## clean Mo(110) versus NH₂-terminated AlN(0001) with one quarter of the top Al atoms carrying NH₃ instead, initial uptake of MoCl5 after the inhibitor acetylacetone (enol) (100 Pa; a full layer wherever it stays), precursor partial pressure 10 Pa
transition-state theory on optB88-vdW//r2SCAN+rVV10 (no better than guessing on published processes) results
remark: r2SCAN+rVV10 missed its lab check on sticking probabilities; first steps on ideal surfaces, not a film's selectivity; the limits are for a further step that takes 1 s or no time; this approach missed its lab check on selectivity; uptake on AlN may be too low; uptake on Mo(110) is rough
lower limit of log10 of the uptake rate on Mo(110) over that on AlN (250 °C): -1.8
lower limit of log10 of the uptake rate on Mo(110) over that on AlN (400 °C): -4.3
lower limit of log10 of the uptake rate on Mo(110) over that on AlN (550 °C): -5.9
upper limit of log10 of the uptake rate on Mo(110) over that on AlN (250 °C): 2.9
upper limit of log10 of the uptake rate on Mo(110) over that on AlN (400 °C): 1.7
upper limit of log10 of the uptake rate on Mo(110) over that on AlN (550 °C): 1.4